Ge (Fd-3m), Frank partial of vacancy type, Burgers vector 1/3⟨111⟩, line along ⟨110⟩, fault plane (111), lowest core structure found, dipole array with cores 16 Å apart by HSE06 on r2SCAN geometries (remark: this method missed its lab check; the cell has little or no gap, so it may not be converged; an electronic state is unsure) -> E_HOMO − E_VBM(bulk), with bulk Eg = 0.77 eV 0.02 eV, LUMO energy above the bulk valence-band edge, with a bulk bandgap of 0.77 eV 0.12 eV
single Ti adatom per surface supercell on the Al-terminated (100) face of CsCl-structured NiAl, surface area per cell: 131 Å² by LAK + Boltzmann transport (remark: the same calculation in r2SCAN missed its lab check on pure metals) -> 1 - p (0 for a specular surface) 0.341, resistivity size-effect coefficient per surface, Δρ × t, thick-film limit 3.85 μΩ cm nm, diffuse surface scattering cross section per defect 41.9 Å², excess ρ·t over the clean surface for a normalized defect density of 1 nm⁻² 4.73 μΩ cm nm
underdense amorphous InGaZnO4 of density 5.24 g/cm³, Ga atom (bonded to 4 O; 3.15 Å from the defect) at interstitial H (charge +1; as a hydroxyl; nearest metals Ga at 2.4 Å, Ga at 2.5 Å, Zn at 2.9 Å, Zn at 3.1 Å and Ga at 3.2 Å) by r²SCAN (remark: not checked against measurements; a learned potential made the glass; without the cell's charged background, about 0.2 eV higher per unit of positive charge; with the core hole its sign may differ) -> initial-state Ga 1s core-level shift (CLS) from the mean Ga binding energy in the defect-free film -0.12 eV, Ga 1s binding energy shift in the initial-state approximation, relative to the same atom without the defect -0.10 eV
a-SiO2 with OH coverage of 4.1 nm⁻², Al atom (in AlCl2; bonded to 2 Cl, and to 2 O of the surface) of the adsorbed product of the step O-H* + AlCl3 → O-AlCl2* + HCl, coverage 0.69 × 10¹⁴ cm⁻² by HSE06 ΔSCF on r2SCAN+rVV10 geometries (remark: not checked against measurements; one small patch, and a learned potential made the glass; the surface is metastable, as it has a lower form; the product may have lower forms) -> Al 2p3/2 core-level shift with respect to Al bound to 3 Cl atoms in gaseous AlCl3 -1.84 eV